## hexagonal SrPtZn (P-62m)
PBEsol results
mean density of states in a window of roughly ±0.2 eV centred on E_F: 0.266 states/eV per atom
Voigt–Reuss–Hill shear modulus: 27.69 GPa
Young's modulus (Voigt–Reuss–Hill average): 73.61 GPa
elastic constant C11: 89.58 GPa
elastic constant C12: 54.32 GPa
elastic constant C13: 61.28 GPa

## LaAg2SnGe (I4mm), Al substituting for Ge, 1 in 5
PBEsol results
substitution energy: 0.11 eV

## orthorhombic Ni2B (Pnma), (001) surface plane, 9.3 Å thick layer
HSE12 results
WF: 4.88 eV

## In4AlGa3S6Se2, sheet
PBEsol+D3 results
remark: doubtful: it includes the strain energy of another functional's geometry
mixing enthalpy ΔH_mix with respect to In2Ga2S3Se and In2Al2S3Se in the same 2D structure: -2.348 meV atom⁻¹